Mn<sub>2</sub>P<sub>5</sub>O<sub>15</sub> (space group No. 13); DFT-HSE06; computed lowest direct bandgap: 0.16 eV
arsenic diiodide (space group No. 2); r2SCAN+rVV10; computed lowest direct bandgap: 1.79 eV; computed E<sub>g</sub>^SOC: 1.45 eV
yellow-phase rubidium tin triiodide; DFT-HSE06; computed lowest direct bandgap: 2.68 eV; computed E<sub>g</sub>^SOC: 2.43 eV; computed smallest direct gap including spin–orbit coupling (SOC): 2.50 eV
Rb3NdAc2Te6 (space group C2/m); DFT-HSE06 (remark: 4f levels left out); computed lowest direct bandgap: 2.68 eV